the product complex of the gas-phase protolysis InCp + PH3 → In(PH2) + CpH (singlet) was studied in PBE0-D3(BJ)//ωB97X-D3(BJ) (remark: not checked against measurements), where its enthalpy at 298 K relative to the separated reactants equals 59.2 kJ/mol. Within r2SCAN meta-GGA, an In atom (bonded to 5 O; 2.77 Å from the defect) at interstitial H (charge -1; as a hydroxyl; nearest metals Ga at 2.3 Å, In at 2.6 Å, In at 2.8 Å, In at 2.8 Å and Ga at 3.0 Å) in amorphous In-Ga-Zn-O (In:Ga:Zn = 3:1:2) (remark: not checked against measurements; a learned potential made the glass; it may ionize in a larger cell; metals trap two of the electrons, and in HSE06 such forms are almost never as stable as charge +1; without the cell's charged background, about 0.2 eV higher per unit of positive charge; with the core hole its sign may differ) is found to have an initial-state In 1s binding-energy shift (relative to its element's mean in the defect-free film) of 0.60 eV and an initial-state In 1s binding-energy shift (relative to the same atom without the defect) of -0.06 eV. Within r2SCAN molecular dynamics, one impact of a neutral 25 eV Ar atom on α-quartz SiO2(0001) hydroxylated with 9.7 geminal silanols per nm² (incident along the normal, aimed at a point 0.1 Å from the highest Si atom, on a line that passes 1.36 Å from O at the top and 1.42 Å from O 0.2 Å below the top, slab at 0 K, depths below the host's highest atom, negative above it) (remark: the total energy wasn't well conserved; one trajectory, not a mean) is found to have a kinetic energy of the slab (at 279 fs) of 7.65 eV. Within DFT-LDA, Hf0.5Zr0.5O2:(Y,Mo) in the polar Pca2₁ phase, on 12.5% and 6.25% of cation sites respectively (stress-free, one quasi-random Hf13Zr13Y4Mo2O64 cell) (remark: not checked against measurements) is found to have a lattice constant a of 5.226 Å, a lattice constant b of 5.028 Å and a lattice constant c of 5.043 Å. A Ga atom (bonded to 5 O; to 4 O without the defect; 3.46 Å from the defect) at interstitial H (charge +1; as a hydroxyl; nearest metals Ga at 2.3 Å, Ga at 2.7 Å, In at 2.7 Å, Ga at 2.8 Å and Ga at 2.9 Å) in amorphous In-Ga-O with In:Ga = 1:2 was studied in LAK on r2SCAN geometries (remark: such values missed their lab check; a learned potential made the glass; includes a lasting rearrangement of the glass), where its quadrupole coupling C_Q of ⁷¹Ga equals -11.8 MHz. Within r2SCAN meta-GGA, an O atom (bonded to 4 Zn; 2.88 Å from the defect) at two interstitial H from a split H2 (charge 0; as one H on metal and a hydroxyl; the metals nearest to either H are Zn at 1.6 Å, Zn at 2.4 Å, Zn at 2.5 Å, In at 2.6 Å and In at 2.7 Å) in amorphous In-Zn-O with In:Zn = 1:5 (remark: such values missed their lab check; a learned potential made the glass; includes a lasting rearrangement of the glass) is found to have a quadrupole coupling C_Q of ¹⁷O of -1.51 MHz and a field-gradient asymmetry η of 0.37. The complex formed by O-site N and a Si-on-Hf antisite defect in zircon-type hafnium silicate (charge -2, spin 1/2, about C1 symmetry, nucleus: N with 2 Si at 1.65 to 1.68 Å and 1 Hf at 2.15 Å, part of the defect, 1.68 Å from the atom with the most spin) was studied in HSE06 hybrid DFT, where its isotropic ¹⁴N hyperfine coupling a equals 23.8 MHz, its axial ¹⁴N hyperfine coupling b (A∥ = a + 2b) equals 3.54 MHz, its net spin on the atom (in its Voronoi cell) equals 0.065 electrons, its net s spin on the atom (in its PAW sphere) equals 0.008 electrons and its net p spin on the atom (in its PAW sphere) equals 0.043 electrons. the reaction Ti(CH3)Cl3* → Ti(CH2)Cl3* + H* on Si-terminated C54-TiSi2(111) precovered with 8.8 CH3 per nm² (1.36 nm² cell) was studied in r2SCAN+rVV10//rev-vdW-DF2 (remark: the same calculation in rev-vdW-DF2 missed its lab check on clean surfaces' barriers; the surface itself rearranges; the layer rearranges into a higher form than its reference, and a lower one may exist; may include a further rebuilding of the surface; the clean surface was searched harder than the layer; it binds differently on the clean surface), where its energy of the transition state less that on the clean surface, both relative to the gas equals 1.73 eV. The complex formed by O-site S and a Zn vacancy in wurtzite zinc oxide (charge +1, spin 1/2, about C1 symmetry, nucleus: O with 4 Zn at 1.92 to 1.99 Å, 3.15 Å from the atom with the most spin) was studied in r2SCAN on HSE06 geometries, where its quadrupole coupling eQVzz/h of ¹⁷O equals -0.40 MHz and its net spin on the atom (in its Voronoi cell) equals 0.022 electrons. Within r2SCAN meta-GGA, an O atom (bonded to 1 In, 2 Ga and 1 Zn; to 1 In, 1 Ga and 1 Zn without the defect; 3.33 Å from the defect) at interstitial H (charge +1; as a hydroxyl; nearest metals Ga at 2.6 Å, In at 2.7 Å, In at 2.7 Å, Zn at 3.2 Å and Ga at 3.2 Å) in amorphous In-Ga-Zn oxide (In:Ga:Zn = 2:3:1) (remark: such values missed their lab check; a learned potential made the glass; includes a lasting rearrangement of the glass) is found to have a quadrupole coupling C_Q of ¹⁷O of 3.29 MHz and a field-gradient asymmetry η of 0.37. Within DD-PBE0 on HSE06 geometries, the complex formed by Zr-site Nb and Zr-site Sc in monoclinic zirconia (charge -1, spin 1/2, about C1 symmetry, nucleus: O with 1 Nb at 2.13 Å and 3 Zr at 2.16 to 2.28 Å, 2.13 Å from the atom with the most spin) (remark: the sign means little, as η is near 1) is found to have a quadrupole coupling eQVzz/h of ¹⁷O of 1.14 MHz. the reaction TiO(CH3CH(CH3)O)* → Ti(CH3CH(CH3)O)* + O* on N/Ti-terminated TiN(100) was studied in RPBE//rev-vdW-DF2 (remark: this method puts whole depositions too far uphill), where its reaction energy (each species adsorbed separately) equals 2.15 eV.